DFT results

MnAl in P4/mmm, tetragonal, Zr on the Mn site, site fraction 1/16 | MACE-MPA-0 (machine-learned potential) | substitution energy: 0.79 eV
TlSbP₂S₆ in P2₁, monoclinic, Se on the S site (site 4 of 6), site fraction 1/24 | HSE (remark: doubtful: it includes the strain energy of another functional's geometry) | substitution energy: 0.21 eV
RbNaMg₂Bi₂ in P4mm, tetragonal, Li on the Mg site, site fraction 1/8 | r²SCAN | substitution energy: 0.28 eV
Mg₂Ni₃As in R3̄m, rhombohedral, Mn on the Ni site, site fraction 1/12 | LDA (remark: doubtful: it includes the strain energy of another functional's geometry) | substitution energy: 0.91 eV
HfZrTi₂N₄ in P4/mmm, tetragonal, Mo on the Ti site, site fraction 1/8 | optB88-vdW (remark: doubtful: it includes the strain energy of another functional's geometry) | substitution energy: 2.95 eV
stannite Cu₂ZnSnSe₄, Bi on the Se site, site fraction 1/16 | HSE (remark: doubtful: it includes the strain energy of another functional's geometry) | substitution energy: 2.09 eV
Ti₅Ta in P6̄2m, hexagonal, Mo on the Ta site, site fraction 1/6 | SevenNet-l3i5 (machine-learned potential) | substitution energy: -0.63 eV
Mo₃S₃Se₂Te in P3m1, trigonal, P on the Te site, site fraction 1/4 | r2SCAN+D3(BJ) | substitution energy: 0.04 eV
Ba₃Au₂Zn₂P₄ in P3̄m1, trigonal, Ga on the Zn site, site fraction 1/8 | HSE (remark: doubtful: it includes the strain energy of another functional's geometry) | substitution energy: 0.61 eV
tetragonal SrHfO₃, Au on the Hf site, site fraction 1/8 | HSE (remark: doubtful: it includes the strain energy of another functional's geometry) | substitution energy: 13.01 eV
MgAl₂O₄ in I4₁/amd, tetragonal, Pd on the Mg site, site fraction 1/4 | vdW-DF-cx (remark: doubtful: it includes the strain energy of another functional's geometry) | substitution energy: 7.28 eV
HfNiGa in P6̄2m, hexagonal, Li on the Ga site, site fraction 1/9 | r²SCAN | substitution energy: 1.67 eV
Ga₃Al₂N₂As₃ in Cm, monoclinic, Hg on the Al site (next to 2 N), site fraction 1/8 | GAM (remark: doubtful: it includes the strain energy of another functional's geometry) | substitution energy: 1.06 eV
Zr₄RuN₂ in Cmcm, orthorhombic, Hf on the Zr site (next to 2 N and 2 Ru), site fraction 1/16 | BEEF-vdW (remark: doubtful: it includes the strain energy of another functional's geometry) | substitution energy: -0.04 eV
InAl₃AsSb₃ in P1, triclinic, Se on the As site, site fraction 1/4 | HSE (remark: doubtful) | substitution energy: 0.60 eV
Ca₅Au₂ in P1̄, triclinic, Hf on the Ca site (3-fold site), site fraction 1/20 | HSE | substitution energy: 1.74 eV
Ga₃Al₃As₂Sb₄ in Pmm2, orthorhombic, Si on the As site, site fraction 1/8 | r2SCAN+D4 (remark: doubtful) | substitution energy: 1.48 eV
NaH₄O₂I in P1̄, triclinic, Te on the I site, site fraction 1/6 | r2SCAN+D3(BJ)-ATM | substitution energy: 2.59 eV
HfFe₄Al in F4̄3m, cubic, W on the Hf site, site fraction 1/4 | r2SCAN+rVV10 | substitution energy: 1.27 eV
1T-NbS₂, Zn on the Nb site, site fraction 1/9 | r2SCAN+rVV10 | substitution energy: 2.60 eV
Zr₄NbNi₅Sn₅ in R3m, rhombohedral, Ge on the Sn site (site 5 of 5), site fraction 1/15 | r2SCAN+SOC (remark: doubtful: it includes the strain energy of another functional's geometry) | substitution energy: -0.15 eV
Y₃Si₄ in Cmcm, orthorhombic, Ga on the Si site (next to 2 Si), site fraction 1/16 | r²SCAN (remark: doubtful: it includes the strain energy of another functional's geometry) | substitution energy: 0.35 eV
Au₃In₃BiSb₂ in P3m1, trigonal, Pt on the Au site (next to 4 In and 4 Sb), site fraction 1/12 | r2SCAN+SOC (remark: doubtful: it includes the strain energy of another functional's geometry) | substitution energy: -1.03 eV
YSc4In3N8 in C2/m, O substituting for N (next to 2 In, 2 Sc and 2 Y), 1 in 16 | r²SCAN | substitution energy: -2.47 eV
CoMn₂TiO₆ in R3, rhombohedral, Sn on the Mn site (site 1 of 2), site fraction 1/8 | HSE (remark: doubtful: it includes the strain energy of another functional's geometry) | substitution energy: 0.39 eV
Hf₂Ti₃Nb₃C₄ in P3m1, trigonal, P on the C site (site 3 of 4), site fraction 1/16 | MS-PBEl (remark: doubtful: it includes the strain energy of another functional's geometry) | substitution energy: 1.21 eV
LiN₃ in R3̄m, rhombohedral, C on the N site (1-fold site), site fraction 1/24 | MACE-MPA-0 (machine-learned potential) | substitution energy: 1.76 eV
ScV₃Ru₄ in P4/mmm, tetragonal, Ti on the vanadium site (site 2 of 3), site fraction 1/12 | GGA-PBEsol | substitution energy: -1.13 eV
Mg2SnGeN4 in Pmn21, Pb substituting for Sn, 1 in 4 | PET-OMat-S (machine-learned potential) | substitution energy: 1.79 eV
Rb2NbCl6 in Fm-3m, S substituting for Cl, 1 in 24 | SevenNet-l3i5 (machine-learned potential) | substitution energy: 0.64 eV
triclinic CuWO₄, Nb on the W site, site fraction 1/4 | HSE (remark: not the ground state; doubtful: it includes the strain energy of another functional's geometry) | substitution energy: 0.24 eV
Hg5ZnSeTe5 in P1, As substituting for Te (site 4 of 5), 1 in 15 | GGA-PBEsol | substitution energy: 0.83 eV